Simulation summary

r2SCAN+D4 gives AgBi4Te7 (P-3m1) a density of 7.66 g/cm³, an energy above competing phases of 27 meV/atom and a states at Fermi level of 0.54 per eV per atom. r2SCAN+U gives MnBeNaF5 (#15) a density of 3.09 g/cm³ and an energy above competing phases of 6 meV/atom. rev-vdW-DF2 predicts that InSiSe3 (#162) has a density of 5.02 g/cm³ and an energy above competing phases of -48 meV/atom. r2SCAN+rVV10 gives NiFe4 (#69) a density of 8.22 g/cm³, an energy above competing phases of 36 meV/atom, a cohesive energy of 4.94 eV/atom and a states at Fermi level of 0.76 per eV per atom. DFT-r2SCAN gives Rh3ScSb (#107) a density of 8.63 g/cm³, an energy above competing phases of 271 meV/atom, a cohesive energy of 5.08 eV/atom and a states at Fermi level of 0.68 per eV per atom. DFT-r2SCAN predicts that Mg4Sr3Ge4 (#71) has a density of 4.05 g/cm³, an energy above competing phases of 14 meV/atom, a cohesive energy of 3.10 eV/atom and a states at Fermi level of 0.10 per eV per atom. Experimentally, ZnS (F-43m) has a density of 4 g/cm³ (sphalerite, natural, 1.18 wt% Fe) and a cohesive energy of 609 kJ/mol (zinc blende). DFT-r2SCAN gives sphalerite (ZnS) a density of 4.13 g/cm³, an energy above competing phases of -599 meV/atom and a cohesive energy of 3.19 eV/atom. r2SCAN+U predicts that Ba3YbTi4P8O32 (#5) (treated as non-magnetic) has a density of 3.93 g/cm³.